Ni3Y2B6(0 1 0) (Cmmm), 8.6 Å film | GGA-PBEsol | work function 3.23 eV
Zn2Li2Rb2TeS3 (C2) | PBE0 (remark: doubtful: it includes the strain energy of another functional's geometry) | mixing energy relative to RbLiZnTe2 and RbLiZnS2 in the I-4m2 structure 23.12 meV atom⁻¹
InScTe2(10-10) (R-3m), 10.8 Å film | N12 | N(E) within ~0.2 eV of EF 0.357 states/eV per atom
AsOF (P21), H_i⁰ defect, 36-atom cell | MS-PBEl | total spin magnetic moment of the cell 1 μB | largest on-site spin moment 0.419 μB
NbVO5 (P-1) | LAK (remark: doubtful: it includes the strain energy of another functional's geometry) | mixing energy relative to Nb2O5 and V2O5 in the C2/c structure 8.940 meV atom⁻¹
GaPtMg2O6 (R3) | BEEF-vdW | N(E) within ~0.4 eV of EF 0.451 states/eV per atom
Mg4BaGe3 (P4/mmm), V_Mg⁰ defect, 32-atom cell, from the pure elements | r2SCAN+SOC (remark: doubtful: it includes the strain energy of another functional's geometry) | energy of formation 1.39 eV
NaCsPo(1 0 0) (P4/nmm), 13.4 Å film | HSEsol | ionisation energy 4.13 eV